Sc4PtAu3 in Pmm2, No. 25 by r²SCAN => states at the Fermi level 0.75 per eV per atom
Rb2CuSbCl6 in Fm-3m, No. 225 by r2SCAN+rVV10 => volume 26.7 Å³ per atom
InGa6Al in P4/mmm, No. 123 by r²SCAN => plasma frequency 10.12 eV, rms Fermi velocity 14.4 ×10⁵ m/s, resistivity times mean free path 7.18 ×10⁻¹⁶ Ω m², lowest plasma frequency 9.85 eV, highest plasma frequency 10.24 eV, resistivity times mean free path along best axis 7.03 ×10⁻¹⁶ Ω m²
HfPdAu2 in Pmmn, No. 59 by r²SCAN => reflectance (450 nm) 47 %, reflectance (550 nm) 45 %, reflectance (633 nm) 46 %, reflectance (650 nm) 46 %